Computed values

r²SCAN-L predicts that Hf₂VSe₄Te₂ (C2/m) has a N(E) within ~0.2 eV of EF of 0.715 states/eV per atom.
PBEsol+D3(BJ) predicts that NbOs₃ (Pm3̄m) has a N(E) within ~0.2 eV of EF of 1.015 states/eV per atom, an avg. Fermi velocity vF of 5.093 10⁵ m/s, a Hill shear modulus of 196.5 GPa, a VRH Young's modulus of 501.0 GPa, a stiffness matrix element C12 of 274.3 GPa and a stiffness matrix element C44 of 240.4 GPa.
r2SCAN predicts that CoPdInSb (Pmn21) has a N(E) within ~0.2 eV of EF of 0.445 states/eV per atom.
PBEsol gives Sc₃AsSeS (Imm2) (-1% biaxial strain in the (001) plane) a N(E) within ~0.2 eV of EF of 0.435 states/eV per atom, a strain-induced change in total energy of 2.190 meV per atom and a mean in-plane stress σ∥ (positive = tensile) of -1.952 GPa.
mTASK gives Ti (Pm3̄n) a N(E) within ~0.2 eV of EF of 0.918 states/eV per atom, a degree of spin polarisation around EF of -53.58 % and a largest on-site spin moment of 0.964 μB.
r2SCAN gives TaAg₃ (I4/mmm) (on the lattice of TaPd3) a N(E) within ~0.2 eV of EF of 0.660 states/eV per atom, an avg. Fermi velocity vF of 3.662 10⁵ m/s, a Hill shear modulus of 48.29 GPa, a VRH Young's modulus of 136.5 GPa, a stiffness matrix element C11 of 303.3 GPa and a stiffness matrix element C12 of 292.5 GPa.
AM05 predicts that Pb₅Bi₂OSe (P4/mmm) has a N(E) within ~0.2 eV of EF of 0.226 states/eV per atom.
r2SCAN predicts that Ir8Ge (I4/mmm) (+3% biaxial strain in the (110) plane) has a N(E) within ~0.2 eV of EF of 1.103 states/eV per atom, a strain-induced change in total energy of 26.64 meV per atom and a mean in-plane stress σ∥ (positive = tensile) of 9.225 GPa.
rev-vdW-DF2 predicts that Mg4Pt2Ag (R-3m) (-0.8% biaxial strain in the (0001) plane) has a N(E) within ~0.2 eV of EF of 0.356 states/eV per atom.
rVV10 gives V2ReS6 (Cm) (-0.75% uniaxial strain along [010]) a N(E) within ~0.2 eV of EF of 0.467 states/eV per atom, a strain-induced change in total energy of 0.582 meV per atom and a longitudinal stress in uniaxial tension (+) or compression (−) of -1.363 GPa.
GAM gives ScTaFeGe₂ (C2/m) a N(E) within ~0.2 eV of EF of 0.517 states/eV per atom.
r2SCAN predicts that LaRuC₂ (Cmcm) has a N(E) within ~0.2 eV of EF of 0.517 states/eV per atom.
PBEsol predicts that Zn₃Hg₂S₄Te (Imm2) (+1.6% biaxial strain in the (001) plane, other dimensions held) has a N(E) within ~0.2 eV of EF of 0.041 states/eV per atom, a strain-induced change in total energy of 4.589 meV per atom and a mean in-plane stress σ∥ (positive = tensile) of 2.065 GPa.
LDA predicts that MgZr₂Mo (P4/mmm) (+1.5% uniaxial strain along [001]) has a N(E) within ~0.2 eV of EF of 1.010 states/eV per atom and an avg. Fermi velocity vF of 3.037 10⁵ m/s.
HISS predicts that Fe₅Cd (Cmmm) (remark: doubtful: the run may have ended in a false, metastable or unconverged electronic or spin state) has a N(E) within ~0.2 eV of EF of 0.345 states/eV per atom, a degree of spin polarisation around EF of -34.00 % and a largest on-site spin moment of 3.276 μB.
r2SCAN gives Cr₂Fe₅Pd₃ (P2/m) (remark: doubtful) a N(E) within ~0.2 eV of EF of 0.634 states/eV per atom, a degree of spin polarisation around EF of -43.28 % and a largest on-site spin moment of 3.236 μB.
vdW-DF3-opt1 gives Zr₅Zn₂C₃ (R3̄m) a N(E) within ~0.2 eV of EF of 0.630 states/eV per atom.
PBEsol gives Ni₄Ru₃Al (Pmmm) a N(E) within ~0.2 eV of EF of 1.157 states/eV per atom.
MS-B86bl predicts that MnCo₃Pt₂Ni₂ (P4̄m2) (at 8 GPa) has a N(E) within ~0.2 eV of EF of 0.527 states/eV per atom, a degree of spin polarisation around EF of -32.14 % and a largest on-site spin moment of 3.587 μB.
r2SCAN gives CoV₃P₄ (Pm) a N(E) within ~0.2 eV of EF of 0.691 states/eV per atom.
BEEF-vdW gives PrAgAl₃ (I4mm) a N(E) within ~0.2 eV of EF of 1.089 states/eV per atom, a degree of spin polarisation around EF of 68.37 % and a largest on-site spin moment of 2.097 μB.
HSE06 gives Hf₂Ti₂N (Cmmm) a N(E) within ~0.2 eV of EF of 0.346 states/eV per atom.
LDA predicts that LaMnNP (P4/nmm) (+3% biaxial strain in the (001) plane, other dimensions held) has a N(E) within ~0.2 eV of EF of 0.559 states/eV per atom, a degree of spin polarisation around EF of 3.78 % and a largest on-site spin moment of 0.376 μB.
PBEsol gives CsNbCl3 (P63/mmc) (on the lattice of CsVCl3) (remark: doubtful: a missing or small moment may come from starting with too little spin, or none) a N(E) within ~0.2 eV of EF of 0.796 states/eV per atom.
PBEsol gives VTaSiC₃ (P3m1) (+1% uniaxial strain along [1-100]) a N(E) within ~0.2 eV of EF of 0.458 states/eV per atom, a strain-induced change in total energy of 0.987 meV per atom and a longitudinal stress in uniaxial tension (+) or compression (−) of 2.808 GPa.
LDA predicts that Ag₂Al (Pmmn) has a N(E) within ~0.2 eV of EF of 0.306 states/eV per atom.
LDA gives InAl3As2Bi2 (P3m1) (on the lattice of InAl3As2Sb2) a N(E) within ~0.2 eV of EF of 0.128 states/eV per atom.
WC predicts that bcc Ge has a N(E) within ~0.2 eV of EF of 0.491 states/eV per atom and an avg. Fermi velocity vF of 15.77 10⁵ m/s.
LDA gives Rh₅PtNi₄ (P3m1) (-3.6% uniaxial strain along [0001]) a N(E) within ~0.2 eV of EF of 1.878 states/eV per atom, a degree of spin polarisation around EF of -2.84 % and a largest on-site spin moment of 0.597 μB.
vdW-DF-cx gives MgZr₃As (Pm3̄m) a N(E) within ~0.2 eV of EF of 0.743 states/eV per atom, a Hill shear modulus of 40.15 GPa, a VRH Young's modulus of 105.0 GPa, a stiffness matrix element C11 of 231.6 GPa, a stiffness matrix element C12 of 20.77 GPa and a stiffness matrix element C44 of 18.20 GPa.
BEEF-vdW gives Hf₂Sc₄CuAu (Pmmm) (+1.5% shear strain between [010] and [001]) a N(E) within ~0.2 eV of EF of 1.105 states/eV per atom.
LDA+U+SOC predicts that BaYMn₂O₆ (P4/mmm) has a N(E) within ~0.2 eV of EF of 0.235 states/eV per atom, a largest on-site spin moment of 2.900 μB and a highest atom-resolved orbital moment mL in absolute value of 0.012 μB.